hexagonal Y5Mg (P-6m2) | GGA-PBEsol | in-plane ρ0 × λ (⊥ c): 14.55 10⁻¹⁶ Ω m² | ρλ along the c-axis: 25.65 10⁻¹⁶ Ω m² | VRH Poisson's ratio: 0.283 | polycrystalline P-wave velocity: 3.939 km s⁻¹ | isotropic aggregate VS: 2.167 km s⁻¹ | elastic-constant Debye temperature TD: 231.1 K
Na2InGaSe4 (I-42m) | GGA-PBEsol | volume: 28.4 Å³ per atom
monoclinic Ag3Co3Se5S (Cm) | HSE06 hybrid DFT | heat of formation: -0.35 eV/atom
orthorhombic SrO3 (Aea2), applied [100]–[010] shear of +4.5% | r2SCAN+D4 (remark: without LO-TO splitting) | highest phonon wavenumber at q = 0 (without LO–TO splitting): 920 cm-1
trigonal Ti2MoAlC2 (P3m1) | MACE-MPA-0 (machine-learned potential) | stiffness matrix element C44: 108.2 GPa | VRH Poisson's ratio: 0.232 | polycrystalline P-wave velocity: 7.723 km s⁻¹ | isotropic aggregate VS: 4.562 km s⁻¹ | elastic-constant Debye temperature TD: 648.3 K
trigonal HgMg3Se3Te (P3m1) | r2SCAN+rVV10 | CBM effective mass: 0.14 m_0
rhombohedral Sc4Au3In (R-3m), (10-10) plane strained biaxially by +2% | PET-OMat-S (machine-learned potential) | softest optical mode frequency at q = 0 (negative if unstable): 10.84 cm-1
monoclinic BiInS3 (P21/m), (010) plane strained biaxially by -1.6% | GGA-PBEsol | ε(0): 32.2
tetragonal Ta2Rh2In (I4/mmm) | r2SCAN meta-GGA | unit cell dimension a: 3.134 Å | lattice constant c: 17.19 Å | density: 13.43 g/cm³ | average nearest-neighbour interatomic distance: 2.717 Å | mean nearest-neighbour (NN) distance of tantalum for a coordination number of 14: 2.960 Å
tetragonal CoPb2 (I4/mcm) | r2SCAN meta-GGA | electronic density of states near the Fermi level (within about 0.2 eV): 0.721 states/eV per atom | isotropic shear modulus μ (Hill approximation): 31.82 GPa | Young's modulus E in the Hill approximation: 84.77 GPa | stiffness matrix element C11: 151.2 GPa | stiffness matrix element C12: 48.36 GPa | stiffness matrix element C13: 53.58 GPa
15R-zinc monosulfide | r2SCAN meta-GGA (remark: doubtful: a label or description may not fit the structure that was computed) | unit cell dimension a: 3.807 Å | lattice constant c: 46.81 Å [expt.: a = 3.822, c = 46.79 Å (SiC-type polytype, c = 46.79 A)]
HgZnCdSe3 (Cc) | TPSSh | computed minimum direct band gap: 0.952 eV